{"compound": "tetragonal Mn2Ga5", "space_group": "#127", "method": "r2SCAN+DMFT at 600 K with a fixed double counting, paramagnetic", "PM-state E_gap (DMFT) [eV]": 0.0, "max. local √⟨m_z²⟩ (DMFT) [μ_B]": 2.78, "largest long-lived local moment along one axis in paramagnetic DMFT [μ_B]": 2.20}
{"compound": "Ti5As3", "space_group": "P63/mcm", "system": "double counting: fixed, bands: r2scan, kelvin: 600", "method": "r2SCAN+DMFT at 600 K with a fixed double counting, paramagnetic", "PM-state E_gap (DMFT) [eV]": 0.0, "DMFT mass enhancement": 1.30, "linear specific-heat coefficient γ (DMFT, per f.u.) [mJ/(mol K²)]": 31.5, "largest long-lived local moment along one axis in paramagnetic DMFT [μ_B]": 0.27, "max. local √⟨m_z²⟩ (DMFT) [μ_B]": 1.62}
{"compound": "trigonal BiRu2O6", "space_group": "#162", "method": "r2SCAN+DMFT at 600 K, paramagnetic", "PM-state E_gap (DMFT) [eV]": 0.0}
{"compound": "Sc6Fe2In", "space_group": "Immm", "method": "r2SCAN+DMFT at 600 K with a fixed double counting, paramagnetic", "PM-state E_gap (DMFT) [eV]": 0.0}
{"compound": "orthorhombic Hf2TiN", "space_group": "#71", "system": "double counting: fixed, bands: r2scan, kelvin: 600", "method": "r2SCAN+DMFT at 600 K with a fixed double counting, paramagnetic", "PM-state E_gap (DMFT) [eV]": 0.0, "DMFT mass enhancement": 1.07, "linear specific-heat coefficient γ (DMFT, per f.u.) [mJ/(mol K²)]": 4.2, "largest long-lived local moment along one axis in paramagnetic DMFT [μ_B]": 0.09, "max. local √⟨m_z²⟩ (DMFT) [μ_B]": 1.52}
{"compound": "Ti5In4Al", "space_group": "P4/mmm", "method": "PBEsol+DMFT at 600 K with a fixed double counting, paramagnetic", "PM-state E_gap (DMFT) [eV]": 0.0, "DMFT mass enhancement": 1.48, "linear specific-heat coefficient γ (DMFT, per f.u.) [mJ/(mol K²)]": 35.4, "max. local √⟨m_z²⟩ (DMFT) [μ_B]": 1.71, "largest long-lived local moment along one axis in paramagnetic DMFT [μ_B]": 0.50}
{"compound": "orthorhombic W3CrB3", "space_group": "#63", "method": "r2SCAN+DMFT at 600 K with a fixed double counting, paramagnetic", "PM-state E_gap (DMFT) [eV]": 0.0, "DMFT mass enhancement": 1.09, "linear specific-heat coefficient γ (DMFT, per f.u.) [mJ/(mol K²)]": 6.5, "max. local √⟨m_z²⟩ (DMFT) [μ_B]": 1.82, "largest long-lived local moment along one axis in paramagnetic DMFT [μ_B]": 0.13}
{"compound": "rhombohedral Sc3Fe7B2", "space_group": "#166", "method": "PBEsol+DMFT at 600 K with a fixed double counting, paramagnetic", "PM-state E_gap (DMFT) [eV]": 0.0, "DMFT mass enhancement": 2.32, "linear specific-heat coefficient γ (DMFT, per f.u.) [mJ/(mol K²)]": 129.3, "max. local √⟨m_z²⟩ (DMFT) [μ_B]": 2.09, "largest long-lived local moment along one axis in paramagnetic DMFT [μ_B]": 1.09}
{"compound": "Ca3Mo2O7", "space_group": "Cc", "system": "double counting: fixed, bands: pbesol, kelvin: 600", "method": "PBEsol+DMFT at 600 K with a fixed double counting, paramagnetic", "PM-state E_gap (DMFT) [eV]": 0.0, "largest long-lived local moment along one axis in paramagnetic DMFT [μ_B]": 1.27, "max. local √⟨m_z²⟩ (DMFT) [μ_B]": 2.01}
{"compound": "Mn6Co5Ga", "space_group": "Cmmm", "method": "r2SCAN+DMFT at 600 K with a fixed double counting, paramagnetic", "PM-state E_gap (DMFT) [eV]": 0.0, "max. local √⟨m_z²⟩ (DMFT) [μ_B]": 3.49, "largest long-lived local moment along one axis in paramagnetic DMFT [μ_B]": 3.26}
{"compound": "tetragonal trinickel phosphide", "method": "r2SCAN+DMFT at 600 K with a fixed double counting, paramagnetic", "PM-state E_gap (DMFT) [eV]": 0.0, "lab value": "band gap 0 eV (a metal, no gap)"}
{"compound": "Dy4Mg3Co2", "space_group": "P2/m", "method": "PBEsol+DMFT at 600 K with a fixed double counting, paramagnetic", "remark": "4f levels left out; 4f moments left out", "PM-state E_gap (DMFT) [eV]": 0.0, "DMFT mass enhancement": 1.19, "linear specific-heat coefficient γ (DMFT, per f.u.) [mJ/(mol K²)]": 24.7, "max. local √⟨m_z²⟩ (DMFT) [μ_B]": 1.43, "largest long-lived local moment along one axis in paramagnetic DMFT [μ_B]": 0.27}